Crystal, Space group, Case, Functional, Remark, net magnetization [μ_B/atom]
cubic FeGeIrV, F-43m, at the lattice parameters of VFeCoGe, optB86b-vdW, -, 0.5
tetragonal ordered Mn3Sn0.5Ge0.5, P4/mmm, +0.5% strain applied along the [100] axis, DFT (LDA), not the ground state, 1.8
hexagonal Ge6Mn3V3Y, P6mm, -, DFT (r2SCAN), -, 0.6
monoclinic CrF2, P21/c, -, DFT (r2SCAN), -, 1.3